r2SCAN predicts that orthorhombic Al₆Co₂Ni₃Rh in Amm2 has a D(E) averaged from about 0.4 eV below to about 0.4 eV above EF of 0.477 states/eV per atom.